Calculated properties

TaMo [R-3m] (+4.5% biaxial strain in the (0001) plane) was studied in DFT (r2SCAN), where its cell length a equals 9.577 angstrom, its unit cell dimension c equals 5.328 angstrom, its density equals 13.04 g/cm^3, its average nearest-neighbor distance equals 2.664 angstrom, its shortest bond length from Ta to its first coordination sphere equals 2.664 angstrom and its maximum first-shell bond length around tantalum equals 2.904 angstrom.

hexagonal WBiF [P$\bar{6}$m2] (external pressure of 1 GPa) was studied in rev-vdW-DF2, where its cell length a equals 3.094 angstrom, its unit cell dimension c equals 13.46 angstrom, its density equals 12.26 g/cm^3, its average nearest-neighbor distance equals 2.644 angstrom and its average distance from the Bi site to its 9 nearest neighbors equals 3.042 angstrom.

CuNbO3 [R-3c] was studied in DFT (PBE), where its cell length a equals 5.211 angstrom, its unit cell dimension c equals 14.39 angstrom, its density equals 6.019 g/cm^3, its average nearest-neighbor distance equals 1.999 angstrom, its shortest bond length from O to its first coordination sphere equals 1.994 angstrom and its maximum first-shell bond length around oxygen equals 2.019 angstrom.

Ba3ZrSn2O9 [P4/mmm] (-0.5% uniaxial strain along [001]) was studied in DFT (PBEsol), where its cell length a equals 4.167 angstrom, its unit cell dimension c equals 12.35 angstrom, its density equals 6.850 g/cm^3, its average nearest-neighbor distance equals 2.237 angstrom, its shortest bond length from Sn to its first coordination sphere equals 2.044 angstrom and its maximum first-shell bond length around tin equals 2.084 angstrom.

orthorhombic SrGd$_2$Rh$_8$B$_6$ [Fmmm] was studied in PBE+U, where its cell length a equals 5.537 angstrom, its unit-cell edge length b equals 9.823 angstrom and its unit cell dimension c equals 17.25 angstrom.

Within DFT (PBE), orthorhombic Fe$_5$Co$_3$ [Cmmm] (under biaxial strain of +1.5% in the (001) plane) is found to have a cell length a of 2.873 angstrom, a unit-cell edge length b of 4.097 angstrom, a unit cell dimension c of 15.88 angstrom, a density of 8.102 g/cm^3, an average nearest-neighbor distance of 2.444 angstrom and a shortest bond length from Fe to its first coordination sphere of 2.443 angstrom.

MnCoPdNi [Pmmm] (-3% biaxial strain in the (100) plane) was studied in DFT (PBE), where its cell length a equals 3.829 angstrom, its unit-cell edge length b equals 3.603 angstrom, its unit cell dimension c equals 3.606 angstrom, its density equals 9.312 g/cm^3, its average nearest-neighbor distance equals 2.549 angstrom and its shortest bond length from Mn to its first coordination sphere equals 2.549 angstrom.

hexagonal ReB$_2$ (uniaxially strained by -2% along [1$\bar{1}$00]) was studied in DFT (PBEsol), where its cell length a equals 2.856 angstrom, its unit cell dimension c equals 7.478 angstrom, its density equals 12.91 g/cm^3, its average nearest-neighbor distance equals 1.943 angstrom, its shortest bond length from Re to its first coordination sphere equals 2.228 angstrom and its maximum first-shell bond length around rhenium equals 2.248 angstrom. In the lab, unstrained ReB2 (hexagonal, P63/mmc) shows a = 2.9, c = 7.478 Å (powder) and a density of 12.68 g/cm³ (theoretical density from lattice).